Calculated properties

Task: estimate the rev-vdW-DF2 result for the surface reaction SiH3N(CH3)2(a) → N(CH3)2(a) + SiH3(a) on Si-terminated NiSi2(111) with Ni preadsorbed at 15.6 atoms nm⁻² (1.15 nm² surface supercell) (remark: this method missed its lab check on clean surfaces' barriers).
Answer: activation barrier from the adsorbed reactant 1.17 eV and energy of the transition state relative to the gas-phase reactant -1.20 eV

Q: What does rev-vdW-DF2 give for (CH3)3CNH2* → CH3C(CH2)(CH3)NH2* + H* on Ir(111) precovered with 6.8 Cl/nm² (1.03 nm² surface supercell) (remark: this method missed its lab check on clean surfaces' barriers)?
A: The activation barrier from the adsorbed reactant is 0.63 eV and the energy of the transition state less that on the clean surface, both relative to the gas is 0.16 eV.

Q: What does r²SCAN+rVV10//rev-vdW-DF2 give for the reaction Si3H8* → SiH3SiH2SiH2* + H* on Si-terminated CoSi2(111) precovered with 2.7 Me-amd per nm² (1.49 nm² cell, Me-amd: N,N'-dimethylacetamidinate) (remark: the same calculation in rev-vdW-DF2 missed its lab check on clean surfaces' barriers; the layer has a lower arrangement that the search missed)?
A: The activation barrier from the adsorbed reactant is 0.65 eV and the energy of the transition state relative to the gas-phase reactant is 0.14 eV.

Q: What does rev-vdW-DF2 give for elimination of one N(CH3)2 ligand from surface-bound Al(N(CH3)2)2(ethylcyclopentadienyl), leaving Al(N(CH3)2)(ethylcyclopentadienyl)* and N(CH3)2* on the Al-terminated (100) face of NiAl (remark: this method missed its lab check; an adsorbate's ring lies on the surface, and has nearly left its metal)?
A: The activation barrier from the adsorbed reactant is 0.84 eV.

Task: estimate the optB88-vdW//rev-vdW-DF2 result for the reaction [CH3][N]1[SiH2]2[N]([CH3])[C]12[CH3]* → [CH3][N]1[SiH]2[N]([CH3])[C]12[CH3]* + H* on Ni/Si-terminated NiSi(010) (axes b < a < c) (remark: the same calculation in rev-vdW-DF2 missed its lab check; a bond is so stretched that an adsorbate may be little more than its pieces).
Answer: activation barrier from the adsorbed reactant 0.15 eV

Q: What does RPBE//rev-vdW-DF2 give for CH3CH(CH3)OH* dissociation to CH3CH(CH2)OH* + H* on CH2CHCH2/Rh(111) with 3.0 CH2CHCH2 species/nm² (1.01 nm² surface supercell) (remark: the reactant is unbound in this method, so this means little)?
A: The activation barrier from the adsorbed reactant is 1.30 eV.

Q: What does r²SCAN+rVV10//rev-vdW-DF2 give for the reaction Al(N(CH3)2)* → Al* + N(CH3)2* on Al/Rh-terminated RhAl(110) precovered with 15.8 Al per nm² (1.01 nm² cell) (remark: the same calculation in rev-vdW-DF2 missed its lab check on clean surfaces' barriers; the surface itself rearranges)?
A: The activation barrier from the adsorbed reactant is 0.65 eV, the reverse activation barrier from the separately adsorbed products is 0.13 eV and the energy of the transition state less that on the clean surface, both relative to the gas is 0.78 eV.

Q: What does optB88-vdW//rev-vdW-DF2 give for the reaction cyclo[C(CH2)CCHCHCH]* → cyclo[C(CH)CCHCHCH]* + H* on Si-terminated ZrSi2(021) (axes c < a < b) (remark: the same calculation in rev-vdW-DF2 missed its lab check; the barrier may be far too high, as the path may not begin at the reactant's lowest pose)?
A: The activation barrier from the adsorbed reactant is 1.00 eV.

Task: estimate the r²SCAN+rVV10//rev-vdW-DF2 result for the reaction Al(acac)(CH3)2* → Al(acac)(CH3)* + CH3* on Al-terminated Ni2Al3(10-11) (acac: acetylacetonate) (remark: the same calculation in rev-vdW-DF2 missed its lab check).
Answer: activation barrier from the adsorbed reactant 0.34 eV and energy of the transition state relative to the gas-phase reactant -2.62 eV

Task: estimate the rev-vdW-DF2 result for the reaction SiH2I2* → SiH2I* + I* on Ni-terminated δ-Ni2Si(100) (axes b < a < c) precovered with 5.7 I per nm² (1.05 nm² surface supercell) (remark: this method missed its lab check on clean surfaces' barriers; an adsorbed state may be short-lived; a lower path, on which other bonds change too, may exist).
Answer: activation barrier from the adsorbed reactant 0.88 eV and reverse activation barrier from the separately adsorbed products 1.13 eV

Task: estimate the rev-vdW-DF2 result for the step Mo((CH3)3CN)2(N(CH3)2)2* ⟶ Mo((CH3)3CN)(N(CH3)2)2* + (CH3)3CN* over Mo(110) bearing 4.6 × 10¹⁴ CO cm⁻² (1.75 nm² surface supercell) (remark: this method missed its lab check on clean surfaces' barriers).
Answer: activation barrier from the adsorbed reactant 0.69 eV and energy of the transition state less that on the clean surface, both relative to the gas 0.21 eV

Q: What does r²SCAN+rVV10//rev-vdW-DF2 give for the reaction Ru(acac)3* → Ru(CH3C(O)CHC(CH2)O)(acac)2* + H* on Ru(10-15) precovered with 5.9 NH per nm² (1.69 nm² cell, acac: acetylacetonate) (remark: the same calculation in rev-vdW-DF2 missed its lab check on clean surfaces' barriers; the layer rearranges into a higher form than its reference, and a lower one may exist; the search may have missed a lower arrangement of the layer)?
A: The activation barrier from the adsorbed reactant is 0.43 eV, the energy of the transition state relative to the gas-phase reactant is -2.69 eV and the energy of the transition state less that on the clean surface, both relative to the gas is 3.29 eV.

Q: What does optB88-vdW//rev-vdW-DF2 give for CHCCHCHCHC(ads) → CCHCHCHCC(ads) + H(ads) on RuAl(110) with mixed Al/Ru termination (remark: the same calculation in rev-vdW-DF2 missed its lab check)?
A: The activation barrier from the adsorbed reactant is 0.93 eV.

Q: What does rev-vdW-DF2 give for the reaction Si3H8* → SiH3SiH2* + SiH3* on Si/Ti-terminated C54-TiSi2(131) (axes a < b < c) (remark: this method missed its lab check; it probably has a faster way to split; only an estimate, as no saddle converged)?
A: The activation barrier from the adsorbed reactant is 0.11 eV and the energy of the transition state relative to the gas-phase reactant is -2.12 eV.

Q: What does rev-vdW-DF2 give for the dissociation of adsorbed MoO(OH)Br2 into adsorbed MoOBr2 and OH on the Si-terminated Mo5Si3(110) surface (remark: this method missed its lab check)?
A: The activation barrier from the adsorbed reactant is 0.36 eV.

Task: estimate the optB88-vdW//rev-vdW-DF2 result for the reaction Hf(N(CH3)2)4(NH2)* → Hf(N(CH3)2)3(NH2)* + N(CH3)2* on Hf/N-terminated HfN(100) (remark: the same calculation in rev-vdW-DF2 missed its lab check).
Answer: activation barrier from the adsorbed reactant 0.68 eV